First-principles data

We ran rev-vdW-DF2 on an adlayer of acac on Mo(110) (1.12 nm² cell, acac: acetylacetonate) and found that its work function (0.9 per nm²) is 4.23 eV, its mean Bader charge per adsorbate (0.9 per nm²) is -1.63 e, its work function (1.8 per nm²) is 3.82 eV, its mean Bader charge per adsorbate (1.8 per nm²) is -1.65 e, its work function (2.7 per nm²) is 3.72 eV and its mean Bader charge per adsorbate (2.7 per nm²) is -1.97 e.

When a C atom (bonded to 2 H and 2 C; one of 2 alike) of intact adsorbed Ru(EtCp)2 on bare monoclinic ZrO2(-111) (coverage 0.75 per nm²) is calculated with r2SCAN on r2SCAN+rVV10 geometries, the Bader charge of C (ground state) is 0.06 e, the Bader charge of C (with the core hole, counting its charge) is -1.08 e and the adsorbate's gain of Bader electrons with the core hole (which overstates the charge transfer) is 0.07.

We ran harmonic transition-state theory on r2SCAN+rVV10//rev-vdW-DF2 on the decomposition of surface-bound HCOO to surface-bound CO2 and hydrogen adatom on Ru(10-15) (remark: the same calculation in rev-vdW-DF2 missed its lab check on barriers) and found that its log10 of the forward rate constant in s⁻¹ (200 °C) is 3.2, its log10 of the forward rate constant in s⁻¹ (300 °C) is 4.8, its log10 of the forward rate constant in s⁻¹ (400 °C) is 6.0 and its log10 of the backward rate constant in s⁻¹ (300 °C, per site at unit coverages) is 3.7.

We ran optB88-vdW//rev-vdW-DF2 on MoP2 in Cmc21 (remark: not checked against measurements) and found that its harmonic enthalpy of formation at 298 K (from solid Mo and black phosphorus) is -0.509 eV/atom.

We ran transition-state theory on rev-vdW-DF2//r2SCAN+rVV10 on the reaction [C3H8Si]H* + RuO4 → [C3H8Si]ORuO2(OH)* at a full inhibitor layer of (dimethylamino)trimethylsilane (bound by SiMe3(NMe2) + H* → SiC3H9* + C2H7N; 2.8 per nm²), less one molecule per cell, on amorphous SiO2 film surface with an areal OH density of 4.1/nm² (1.45 nm² cell, gas at 10 Pa) (remark: not checked against measurements; one patch of a glass that a learned potential made; the slab has a lower form; with estimated vibrations) and found that its log10 of the net rate per site in s⁻¹, ignoring competing reactions (150 °C) is -10.6, its log10 of the net rate per site in s⁻¹, ignoring competing reactions (250 °C) is -8.9 and its log10 of the net rate per site in s⁻¹, ignoring competing reactions (350 °C) is -9.2.

When Na on La's site in hexagonal La2O3 in P-3m1 (with the pure elements as reservoirs) is calculated with hybrid DFT (HSE06) (remark: a hybrid suits this metal reservoir poorly; not checked against measurements), the formation energy with Fermi level in mid gap is 5.27 eV, the most stable charge with Fermi level in mid gap is -2 e, the formation energy with Fermi level at valence band top (charge 0) is 7.78 eV and the formation energy with Fermi level at valence band top (charge -2) is 10.54 eV.

When a gold dopant on a hafnium site in monoclinic hafnium oxide (charge +2, spin 1/2, about C1 symmetry, nucleus: O with 3 Hf at 2.15 to 2.20 Å, with the most spin) is calculated with hybrid DFT (HSE06), the net p spin on the atom (in its PAW sphere) is 0.644 electrons.

When the gas-phase electron-impact dissociative ionization e + Ru(C2H4)(CO)4 → Ru(CO)4⁺ + C2H4 + 2e is calculated with B2GP-PLYP-D3(BJ)//ωB97X-D3(BJ) (remark: not checked against measurements), the thermochemical threshold energy at 0 K is 9.04 eV.

When gaseous HfCp2(NH2)⁺ (cation of: amidobis(cyclopentadienyl)hafnium) is calculated with ωB97M-V//ωB97X-D3(BJ), the ground-state spin multiplicity is 1.

We ran HSE06 ΔSCF on r2SCAN geometries on an O atom (neighbours Ga at 1.92 Å (which has 5 O), Zn at 1.97 Å (3 O), In at 2.30 Å (5 O), In at 2.37 Å (6 O); 3.67 Å from the defect) at an O vacancy (charge +2; the missing O was bonded to 1 In, 1 Ga and 1 Zn; nearest metals Zn at 2.3 Å, Zn at 2.8 Å, Ga at 3.0 Å, Ga at 3.0 Å and In at 3.2 Å) in amorphous InGaZnO4 quenched at 3 K/ps (remark: not checked against measurements; a learned potential made the glass; without the cell's charged background, about 0.2 eV higher per unit of positive charge) and found that its core-level O 1s binding-energy shift (relative to its element's mean in the defect-free film) is 0.55 eV.

When a single gas-phase pair of neutral Sr and La atoms (lowest electronic state found, head-on collision, by centre-of-mass energy) is calculated with scalar-relativistic r2SCAN (remark: not checked against measurements), the distance of closest approach (at 300 eV) is 0.969 Å, the distance of closest approach (at 1000 eV) is 0.702 Å and the distance of closest approach (at 3000 eV) is 0.4995 Å.

We ran optB88-vdW//rev-vdW-DF2 on the decomposition of surface-bound CH3N(C)CH2CNCH3 to surface-bound CH3N(C)CH2CNCH2 and hydrogen adatom on Co(0001) (remark: the same calculation in rev-vdW-DF2 missed its lab check) and found that its activation barrier from the adsorbed reactant is 1.12 eV.

When AlH(CH3) adsorbed on an aluminum-terminated RuAl(100) slab precovered with 16.7 oxygen atoms per nm² (1.07 nm² cell) is calculated with rev-vdW-DF2 (remark: this method missed its lab check on clean surfaces; the surface itself rearranges; the layer rearranges into a lower form than its reference; an adsorbed state may be short-lived; it binds differently on the clean surface), the change in adsorption energy from the clean surface (positive if weaker) is -2.79 eV.

When the reaction Ti* + 4 F* + Hacac(g) → Ti vacancy + TiF3(acac)(g) + HF(g) at a top Ti atom (originally bonded to 4 O and 2 F) on fluorinated anatase TiO2(101), with 10.3 F per nm² (1.16 nm² cell) is calculated with HSE06-D3(BJ)//r2SCAN+rVV10 (remark: r2SCAN+rVV10 missed its lab check on which materials etch), the overall reaction energy per atom removed is 3.61 eV.

We ran ωB97M-V//ωB97X-D3(BJ) on the gas-phase dissociation CHFCl⁻ → CFCl⁻ + H (remark: not checked against measurements) and found that its dissociation energy at 0 K is 3.33 eV.

When heavily indium-doped ZnO (P63mc, 2.78% of the zinc replaced, 1.2×10²¹ dopant atoms/cm³) (periodic array of neutral dopants, at the undoped r2SCAN lattice, no spin-orbit coupling) is calculated with DFT (r2SCAN) (remark: the same calculation in HSE06 missed its lab check), the optical effective mass along c (undoped host with as many electrons in rigid bands) is 0.457 m_e and the optical effective mass perpendicular to c (undoped host with as many electrons in rigid bands) is 0.477 m_e.